{"compound": "TiCrNb₂N₄", "space_group": "P3m1", "system": "under an applied pressure of 2.5 GPa", "method": "DFT (PBEsol)", "lattice parameter a [Å]": 2.883, "unit cell dimension c [Å]": 10.82, "ρ [g/cm³]": 7.282, "nearest-neighbor distance averaged over all atoms [Å]": 2.123, "average nearest-neighbor distance at the 6-coordinate Nb site [Å]": 2.211}
{"compound": "IrNi5Cu2Al8", "space_group": "Cmmm", "system": "-1% biaxial strain in the (001) plane", "method": "r2SCAN meta-GGA", "mean atomic volume [Å³ per atom]": 12.1}